Calculated properties

| Formula | Space group | Case | Method | Remark | Result |
|---|---|---|---|---|---|
| Cs-I | - | - | SCAN | - | density of states within about 0.4 eV of the Fermi energy 1.155 states/eV per atom |
| CaF2-type CoSi2 | - | neutral silicon monovacancy, cell size N_atoms = 48 | DFT (PBE) | - | density of states within about 0.4 eV of the Fermi energy 0.438 states/eV per atom |
| Sr3Li | Fm-3m | - | DFT (r2SCAN) | - | density of states within about 0.4 eV of the Fermi energy 1.059 states/eV per atom |
| CNb2Si | P4/mmm, No. 123 | - | DFT (PBE) | - | density of states within about 0.4 eV of the Fermi energy 0.522 states/eV per atom; formation energy referenced to the Fm-3m phases of NbC and NbSi 408.5 meV/atom |
| intermetallic FePt4Ni3 | P-4m2, No. 115 | neutral iron on the nickel site (next to 4 Ni and 8 Pt), cell size N_atoms = 32 | AM05 | - | density of states within about 0.4 eV of the Fermi energy 1.172 states/eV per atom; spin polarization near EF -31.53 %; net μ_spin per cell 27.37 Bohr magnetons; highest spin magnetic moment among all atomic sites 2.921 Bohr magnetons |
| intermetallic TaMoCo6 | P4/mmm, No. 123 | niobium at the molybdenum position, 1 of 4 replaced | DFT (PBE) | - | density of states within about 0.4 eV of the Fermi energy 0.991 states/eV per atom; spin polarization near EF -0.92 %; net μ_spin per cell 0.786 Bohr magnetons; highest spin magnetic moment among all atomic sites 0.054 Bohr magnetons |
| Co3GeSi2Ti3 | P-6, No. 174 | - | DFT (PBE) | - | density of states within about 0.4 eV of the Fermi energy 0.733 states/eV per atom |
| titanium niobium vanadium oxide (Ti2NbVO8) | Cmm2, No. 35 | - | DFT (PBEsol) | - | density of states within about 0.4 eV of the Fermi energy 0.392 states/eV per atom; spin polarization near EF 73.56 %; highest spin magnetic moment among all atomic sites 1.422 Bohr magnetons; formation energy referenced to the P-421m phases of TiVO4 and TiNbO4 -22.16 meV/atom |
| intermetallic NiIr3 | Pm-3m, No. 221 | - | DFT (PBE) | - | density of states within about 0.4 eV of the Fermi energy 1.418 states/eV per atom; spin polarization near EF -2.50 %; highest spin magnetic moment among all atomic sites 0.572 Bohr magnetons |
| intermetallic LiCu3 | Fmmm, No. 69 | (110) biaxial strain, ε∥ = -0.5% | PBE+D3(BJ) | - | density of states within about 0.4 eV of the Fermi energy 0.322 states/eV per atom |
| intermetallic Pt3In7 | Im-3m, No. 229 | mercury at the indium position (4-fold site), doped with 3.57% mercury | DFT (PBEsol) | - | density of states within about 0.4 eV of the Fermi energy 0.258 states/eV per atom |
| AsBC2 | Pmm2, No. 25 | neutral boron monovacancy, (100)-oriented, in-plane biaxial strain of +1%, supercell size 32 atoms | PBE+D3(BJ) | - | density of states within about 0.4 eV of the Fermi energy 0.115 states/eV per atom |
| α-Sn | - | neutral single vacancy, cell size N_atoms = 32 | DFT (PBE) | - | density of states within about 0.4 eV of the Fermi energy 0.352 states/eV per atom |
| intermetallic Mg2Ag5 | Immm, No. 71 | gold at the magnesium position, doped with 25% gold | DFT (PBEsol) | - | density of states within about 0.4 eV of the Fermi energy 0.282 states/eV per atom |
| CN2Nb2V | I4/mmm, No. 139 | neutral niobium on the vanadium site, cell size N_atoms = 30 | r2SCAN+rVV10 | - | density of states within about 0.4 eV of the Fermi energy 0.478 states/eV per atom |
| intermetallic ZrNi5 | F-43m, No. 216 | neutral zirconium on the nickel site (16-fold site), cell size N_atoms = 24 | DFT (LDA) | - | density of states within about 0.4 eV of the Fermi energy 0.814 states/eV per atom |
| ordered TaWGe0.5Si3.5 | Cm, No. 8 | - | DFT (PBEsol) | - | density of states within about 0.4 eV of the Fermi energy 0.237 states/eV per atom |
| ordered Hf0.125Zr0.875N | C2/m, No. 12 | carbon at the nitrogen position (site 3 of 3), doped with 12.5% carbon | DFT (LDA) | - | density of states within about 0.4 eV of the Fermi energy 0.300 states/eV per atom |
| Ti5S8 | C2/m | N substituting for S (site 2 of 3), 1 in 16 | GFN1-xTB (tight binding) | doubtful: it relaxed to a cell whose proportions differ from the given one's by over 8% | density of states within about 0.4 eV of the Fermi energy 1.380 states/eV per atom |
| ordered W0.8Mo0.2N | P-6m2, No. 187 | neutral nitrogen monovacancy (site 2 of 3), cell size N_atoms = 40 | DFT (PBE) | - | density of states within about 0.4 eV of the Fermi energy 0.447 states/eV per atom |
| InNbSe2Te2 | P2/m, No. 10 | sulfur at the tellurium position, 1 of 8 replaced | PBE+D3(BJ) | doubtful: the average over energy may be far from the value at the Fermi level itself, and can even change the other way | density of states within about 0.4 eV of the Fermi energy 0.453 states/eV per atom |
| intermetallic TlIn | R-3m, No. 166 | - | DFT (PBE) | - | density of states within about 0.4 eV of the Fermi energy 0.571 states/eV per atom |
| W2MoGe2Si4 | Imm2 | neutral W vacancy, 27-atom cell | DFT (PBE) | - | density of states within about 0.4 eV of the Fermi energy 0.182 states/eV per atom |
| NbS3TeW | P3m1, No. 156 | iron at the niobium position, 1 of 4 replaced | DFT (LDA) | doubtful | density of states within about 0.4 eV of the Fermi energy 0.270 states/eV per atom |